Compound; Theory; Intramolecular Ti–H bond length of the adsorbed species [Å]; Longest C-C bond length in the adsorbate [Å]; max. Ti-N bond length (adsorbate) [Å]; max. C-N bond length (adsorbate) [Å]; Intramolecular Ti–Cl bond length of the adsorbed species [Å]
Ti(CH3C(CH2)CH3)(N(CH3)2)2Cl adsorbed on Al-terminated Al3Ti(110); rev-vdW-DF2; 2.10; 1.54; 2.36; 1.49; 2.43